Within HSE06, the point defect Hᵢ in tetragonal Ge₃O₄ (space group P4₂/mbc) is found to have a (−/+) level relative to the valence band maximum of 2.03 eV and a (−/+) level's depth below the conduction band minimum of 1.15 eV.
CaTi4(PO4)6 (space group R-3) was studied in r2SCAN, where its computed minimum vertical gap between the valence and conduction bands equals 3.34 eV.